Calculated properties

rev-vdW-DF2//r²SCAN+rVV10 predicts that the reaction N2H4 → NHNH2* + H* (dissociative adsorption) on clean Au(111) (lateral cell area of 1.16 nm²) (remark: not checked against measurements) has an adsorption energy prior to reaction, negative for binding of -0.74 eV, a reaction energy relative to the separated reactants of 0.69 eV and a reaction energy relative to the separated reactants, product at the best site found of 0.55 eV.
r²SCAN on HSE06 geometries predicts that the (Mn_Ga–F_i) defect complex in wurtzite GaN (charge -1, spin 2, about Cs symmetry, nucleus: Ga with 4 N at 1.96 to 2.01 Å and 1 F at 2.04 Å, 3.15 Å from the atom with the most spin, mean of 2 alike) has a ⁶⁹Ga quadrupole coupling constant of 6.47 MHz and a net unpaired spin inside the atomic Voronoi polyhedron of 0.005 electrons.
r²SCAN+rVV10 gives the band of the O-H stretch of hydrogen-bonded OH bonded to Si (the higher in wavenumber of 2 such; one mode per cell) at the reacting site after the step O-H* + Si(nPr)(OMe)3 → O-Si(OMe)3* + C3H8 on amorphous SiO2 with 4.1 OH/nm² (A_cell = 1.5 nm²) (remark: such values missed their lab check in r2SCAN+rVV10; one small patch, and a learned potential made the glass; the product may have lower forms) a harmonic frequency of 3497 cm^-1 and a harmonic frequency with H replaced by D of 2546 cm^-1.
RPBE//r²SCAN+rVV10 gives the reaction O-GaCl2* + H2O → O-GaCl(OH)* + HCl (co-reactant's ligand exchange; following O-H* + GaCl3 → O-GaCl2* + HCl; the grafted Ga is bonded to one O and one OH of the surface) on hydroxylated wurtzite ZnO(0001), OH_br density = 5.6 nm⁻² (br = bridging) (lateral cell area of 1.08 nm²) (remark: r2SCAN+rVV10 missed its lab check on barriers; the barrier may be largely the molecule's release from another site; the path ends above the lowest product, and the step's own rise may be far lower; the polar slab has an unscreened field; the products lie above the transition state; the reference surface relaxed to a lower form; the saddle covers only part of the step) an overall barrier height, largest energy difference between any state and a later, higher one, counting desorption of 3.00 eV.
r²SCAN+rVV10 predicts that tetragonal (P42/nmc) ZrO2 with Al on 12.5% of the cation sites and compensating vacancies on 3.12% of the O sites (clamped to the polar phase's (001) plane at +2% biaxial strain, in its own lowest orientation, one quasi-random Zr28Al4O62 cell) (remark: the tetragonal cell is distorted, and is tetragonal only on average) has a cell volume divided by the number of cation sites of 34.57 Å^3 and an in-plane film stress, averaged over the two in-plane directions (tensile > 0) of 5.5 GPa.
PBEsol predicts that NiSi2 (375) (CaF2 type, unreconstructed, vicinal of (111), intact Si-Ni-Si terrace layer, 3rd lowest-energy edge (PBEsol, midpoint μ), min. CN = 4 at Ni, ΔN_Si = −1 per period vs. bulk + terraces) (remark: not checked against measurements) has a surface energy per unit area (chemical potentials midway between the pure elements' limits) of 1.50 J/m².
harmonic transition-state theory on rev-vdW-DF2 gives the reaction cyclo[CH(O)CHCH2CH2CHCH]* → cyclo[CH(O)CHCHCH2CHCH]* + H* on Ir(100) (remark: this method missed its lab check on barriers) a log10 of the forward rate constant in s⁻¹ at 200 °C of 9.6, a log10 of the forward rate constant in s⁻¹ at 300 °C of 10.1, a log10 of the forward rate constant in s⁻¹ at 400 °C of 10.5 and a log10 of the backward rate constant in site⁻¹ s⁻¹ at 300 °C and unit coverages of 4.3.
RPBE//rev-vdW-DF2 gives the reaction Ru(dmpd)2* → Ru(CH3C(CH)CHC(CH2)CH3)(dmpd)* + H* on Ru(0001) precovered with 5.0 O per nm² (1.59 nm² cell, dmpd: 2,4-dimethylpentadienyl) (remark: any barrier to entering the layer is left out) an apparent activation energy relative to the gas-phase reactant of 1.77 eV.
HSE06 ΔSCF on r²SCAN geometries gives an O atom (neighbours Zn at 1.93 Å (which has 3 O), Zn at 1.96 Å (4 O), Zn at 1.97 Å (4 O), Zn at 2.13 Å (5 O); 2.8 Å from the defect) at an O vacancy holding two H (charge 0; as two H on metals; the missing O was bonded to 1 In, 1 Ga and 2 Zn; nearest metals Ga at 1.8 Å, Zn at 2.1 Å, In at 2.4 Å, Zn at 2.6 Å and Ga at 3.3 Å) in a-In–Ga–Zn–O with cation ratio In:Ga:Zn = 1:1:4 (remark: not checked against measurements; a learned potential made the glass) an O 1s core-level shift (CLS) from the mean O binding energy in the pristine film of -0.02 eV.
r2SCAN predicts that a Zn atom (bonded to 4 O; 3.69 Å from the defect) at interstitial H (charge -1; as H on metal; nearest metals Zn at 1.7 Å, Ga at 1.7 Å, Zn at 2.5 Å, Zn at 2.9 Å and Zn at 3.1 Å) in a-In–Ga–Zn–O with cation ratio In:Ga:Zn = 1:3:6 (remark: such values missed their lab check; a learned potential made the glass; usually not the lowest form at this charge) has a ⁶⁷Zn C_Q of -15.6 MHz and an electric-field-gradient (EFG) asymmetry η of 0.39.
r²SCAN ΔSCF on HSE06 geometries gives an In atom (bonded to 4 O at 2.02 to 2.11 Å; 2.4 Å from the defect's centre; 3.8 Å into the amorphous InGaZn4O7 from the interface) at an O vacancy (charge +2; 5.5 Å into the amorphous InGaZn4O7 from the interface) in a stack of amorphous HfO2 on amorphous InGaZn4O7 (remark: atoms' shifts narrowly missed their lab check; one small model of the interface; includes a wider rearrangement of the stack) a ΔBE (In 3d, same atom, with defect minus without) of 0.52 eV.
HSE06 on r²SCAN+rVV10 geometries gives Fe-doped layered hexagonal GaN (8.33% of cation sites, layers held flat) (fully relaxed Ga44Fe4N48 supercell, one special quasi-random structure) (remark: not checked against measurements) a relative energy (wurtzite phase = 0) of 453.3 meV per formula unit.
PBEsol ΔSCF on r²SCAN+rVV10 geometries gives an F atom (bonded to Zr of the surface) of reacted CF2 (split into CHFO (with OH from the slab, on Zr) and F (on Zr)) on hydroxylated (-111) surface of monoclinic ZrO2 with 4.5 bridging OH groups per nm² (coverage = 0.75/nm2) (remark: not checked against measurements; other products may be lower) a F 1s binding energy shift relative to F bonded to C in gas-phase CF2 of -7.04 eV.
TASK on r²SCAN geometries gives AlAs (space group F-43m) doped with 3.4×10²⁰ cm⁻³ Zn occupying 1.56% of the Al sublattice (neutral dopants arranged periodically, fixed undoped r2SCAN cell, without spin-orbit interaction) (remark: the same calculation in HSE06 missed its lab check) a calculated band-gap change ΔEg for jellium hole doping of the pure host to the same carrier concentration of 0.014 eV, a hole optical mass in the jellium-doped pure host at equal carrier density of 0.540 m_0 and an unscreened intraband plasma energy ħω_p of the undoped host cell charged with an equal number of holes in jellium of 0.934 eV.
r²SCAN on r²SCAN+rVV10 geometries predicts that a W atom (bonded to 6 F, and to O of the surface) of intact adsorbed WF6 on (OH + H)/AlN(10-10) (one Al-OH bond per top Al, one N-H bond per top N) (coverage = 1.08/nm2) (remark: the surface is metastable, as it has a lower form; partly dissociated, with a bond stretched by over 18%; at best metastable, as a reacted form is lower; a bond of the surface opens) has an initial-state Bader charge of W (no core hole) of 3.30 e.
r2SCAN predicts that w-AlN with 12.5% of the cation sites occupied by Mg and 12.5% by Hf (dopants filling adjacent c-planes in sequence) (unstressed, Al36Mg6Hf6N48 simulation cell, polarization switching of 48 f.u. along the lowest unconstrained path identified) (remark: not checked against measurements) has a barrier height for polarization switching of 78.0 meV per formula unit.
r²SCAN on r²SCAN+rVV10 geometries gives intact adsorbed Ta(NMe2)5 on bare (0001)-oriented β-Si3N4 surface (coverage = 0.67/nm2) (remark: the surface is metastable, as it has a lower form; at best metastable, as a reacted form is lower) an E_vac(with adsorbate) − E_vac(without adsorbate) of -1.86 eV.
binary-encounter-Bethe (BEB) theory on G0W0 levels//ωB97X-D3(BJ) gives gaseous SnCl(OEt) (name: chloro(ethoxo)tin) (remark: not checked against measurements) an E(σ_max) for electron-impact ionization of 70 eV.
r²SCAN on HSE06 geometries gives interstitial Ca in diamond cubic Si (Fd-3m) (charge 0, spin 1, about C3v symmetry, nucleus: Si with 4 Si at 2.33 to 2.49 Å and 1 Ca at 2.82 Å, 2.82 Å from the atom with the most spin, mean of 3 alike) (remark: probably depends on the cell's size; rough, as it's sensitive to the k-mesh; the isotropic part lacks core polarization) an isotropic HFCC of ²⁹Si of -1.16 MHz and a ²⁹Si anisotropic hyperfine parameter b (with A∥ = a + 2b) of -2.38 MHz.
optB88-vdW//rev-vdW-DF2 gives the reaction SiH3CH3* → CH3* + SiH3* on the Co/Si termination of CoSi(100) precovered by CH2CHCH2 at 3.4 per nm² (lateral cell area: 1.17 nm²) (remark: the same calculation in rev-vdW-DF2 missed its lab check on clean surfaces' barriers; the layer rearranges into a higher form than its reference, and a lower one may exist) an activation energy from the adsorbed reactant of 1.20 eV, an activation barrier for the back reaction starting from separately adsorbed products of 0.85 eV and an apparent activation energy relative to the gas-phase reactant of 0.54 eV.
PW6B95-D3(BJ)//ωB97X-D3(BJ) predicts that the product complex (PC) for the ligand exchange MoOCl4(g) + In(CH3)3(g) → MoO(CH3)Cl3(g) + In(CH3)2Cl(g) (total electron spin 0) (remark: not checked against measurements) has a H − H(separated reactants) at 298 K of -151.0 kJ/mol.
r²SCAN+rVV10 with HSE06 band edges predicts that a P_i center in zinc-blende CdTe (remark: a lower state may be missing; spin-orbit coupling matters here, and is left out) has an E(+/0) - E_VBM of 0.85 eV, an E_CBM - E(+/0) of 0.72 eV, an E(0/-) - E_VBM of 1.11 eV and an E_CBM - E(0/-) of 0.46 eV.
RPBE ΔSCF on r²SCAN+rVV10 geometries gives a Ti atom (bonded to 4 Br, and to 4 Rh of the surface) of intact adsorbed TiBr4 on clean Rh(111) (coverage = 1.01/nm2) (remark: not checked against measurements; partly dissociated, with a bond stretched by over 18%; less sure for a transition metal in a compound) a Ti 2p3/2 BE shift from Ti with 4 bonded Br neighbors in TiBr4 vapor (WF of the adsorbate-free surface added) of -4.15 eV.
HSE06 on r²SCAN geometries gives a Zn atom (bonded to 5 O at 1.95 to 2.33 Å) in Ga-Zn-O in the amorphous phase (Ga:Zn at. ratio 5:1) (no defects, quench #4) (remark: such values missed their lab check; a learned potential made the glass; the sign means little, as η is near 1) a ⁶⁷Zn C_Q of -13.2 MHz.
r²SCAN+rVV10 predicts that rutile TiO2 with 1 Lu for Ti and 1 F for O in 16 formula units (lowest arrangement found, stress-free, space group Cm, the ideal rutile cell's axes a ≤ b) (remark: not checked against measurements; the rutile cell can't hold a distortion that may lower it; undoped rutile TiO2 comes out much too soft; includes local shifts around the defects) has a mean Ti polar displacement ⟨ua⟩ of 0.007 Å, an average Ti polar off-centering along b of 0.007 Å and a mean polar off-centring of titanium along the c axis of 0.007 Å.
optB88-vdW//rev-vdW-DF2 predicts that CHOH* → HCO* + H* on Hf/N-terminated HfN(100) (remark: the same calculation in rev-vdW-DF2 missed its lab check) has an activation energy from the adsorbed reactant of 0.66 eV.
rev-vdW-DF2 predicts that an ordered monolayer of the amine C4H11N (R-NH2 → RNH2*, R = butyl) on bare CoSi2(111), ending in a Si-Co-Si trilayer (4.1 molecules per nm², 2 per cell) (remark: this kind of calculation missed its lab check; not every molecule is bonded to the surface) has a monolayer height, measured from the uncoated surface's highest atom to the molecules' highest atom with H omitted of 6.6 Å.
r2SCAN gives an extra Sb atom in amorphous Ta36Si14N50 (relaxed from the largest voids, mean over sites) (remark: this method missed its lab check; a learned potential made the glass; the glass settled further at some sites; an estimate, as the glass settled further at some sites; other atoms move most in some hops; single hops understate the barrier to diffusion) a solution energy at the saddle point of the lowest-barrier hop, relative to bulk Sb of 4.22 eV.
DD-RSH-CAM gives a Pd_i center in wurtzite InN a Pd–N nearest-neighbour bond length for charge +2 of 2.26 Å and a Pd–N nearest-neighbour bond length for charge +1 of 1.99 Å.
r²SCAN with HSE06 band edges gives an Au_Zr center in ordered PbZr0.5Ti0.5O3 (R3m, No. 160) (remark: a further charge may be stable) a most positive stable charge of 1 e and a lowest value of q among the stable charge states of -3 e.
HSE06 on r²SCAN geometries predicts that a Ga atom (bonded to 5 O; to 6 O without the defect; 2.70 Å from the defect) at interstitial H (charge -1; as a hydroxyl; nearest metals Ga at 2.4 Å, Ga at 2.5 Å, In at 2.6 Å, Ga at 2.7 Å and In at 2.9 Å) in a-In–Ga–Zn–O with cation ratio In:Ga:Zn = 2:3:1 (remark: such values missed their lab check; a learned potential made the glass; it may ionize in a larger cell; metals trap two of the electrons, and in HSE06 such forms are almost never as stable as charge +1) has a quadrupole interaction constant C_Q of the ⁷¹Ga nucleus of 24.3 MHz.
transition-state theory on r²SCAN+rVV10 gives the reaction Al-O + HBr → Al-Br + H-O of one molecule with one Al-O bond in amorphous Al3O3N network (single representative site, d(Al–O) = 1.84 Å, attacked Al coordination: 4 O + 1 N, leaving O coordination: 3 Al, ∠Al–O–Al = 95° and 122° to the breaking bond) (remark: not checked against measurements; a learned potential made the glass; other bonds change too; the attacked bond doesn't fully break; no tunnelling or back reaction) a decadic logarithm of the kinetic prefactor in s⁻¹ with the zero-point vibrational term at 25 °C of 13.9, a decadic logarithm of the kinetic prefactor in s⁻¹ with the zero-point vibrational term at 400 °C of 13.4 and a decadic logarithm of the kinetic prefactor in s⁻¹ with the zero-point vibrational term at 900 °C of 13.3.